Calculated properties

When Li2TlAsBr6 (space group #148) is calculated with r2SCAN+rVV10, the electrons per atom (filled shells, Tl 6s) is 2.0, the band centre from the valence band top (filled shells, Tl 6s) is -3.93 eV, the electrons per atom (filled shells, Tl 6p) is 0.8, the electrons per atom (filled shells, As 4s) is 2.0, the band centre from the valence band top (filled shells, As 4s) is -9.76 eV and the electrons per atom (filled shells, As 4p) is 2.4.
When Cu2ZnInSe4 (space group #121) is calculated with DFT-r2SCAN, the electrons per atom (filled shells, In 5p) is 1.6, the electrons per atom (filled shells, Se 4p) is 4.8 and the band centre from the Fermi level (filled shells, Se 4p) is -3.07 eV.
When Hf10Ga3Sb3 (space group #189) is calculated with DFT-r2SCAN, the electrons per atom (filled shells, Sb 5s) is 1.3, the band centre from the Fermi level (filled shells, Sb 5s) is -10.88 eV, the electrons per atom (filled shells, Sb 5p) is 3.5 and the band centre from the Fermi level (filled shells, Sb 5p) is -4.24 eV.
When LaPuNIBr2 (space group #12) is calculated with r2SCAN+rVV10, the electrons per atom (filled shells, Pu 5f) is 5.2, the band centre from the valence band top (filled shells, Pu 5f) is -0.85 eV, the electrons per atom (filled shells, N 2p) is 3.9, the band centre from the valence band top (filled shells, N 2p) is -2.67 eV, the electrons per atom (filled shells, I 5p) is 5.3 and the band centre from the valence band top (filled shells, I 5p) is -2.78 eV.